monoclinic InGa2Al3P6 (space group Cm), -1.6% [001] uniaxial strain; PBEsol+D3; reciprocal of the direction-averaged inverse hole effective mass: 0.280 m₀
trigonal In4Se3S (space group P3m1); PBE+D3(BJ); reciprocal of the direction-averaged inverse hole effective mass: 0.130 m₀